Computed values

* cubic Y2IrNi in Fm-3m, #225, (110) facet, 11.9 Å slab: BLYP work function 2.41 eV
* orthorhombic Rb2ZnGe in Cmcm, #63, (010) facet, 15.7 Å slab: PBEsol work function 2.48 eV
* triclinic Ag8Cu in P-1, #2, (001) facet, 12.2 Å slab: optB88-vdW work function 4.27 eV
* PdAuSb2, (10-10) surface slab, ~15 Å thick, outermost Sb replaced by As: TASK work function 4.72 eV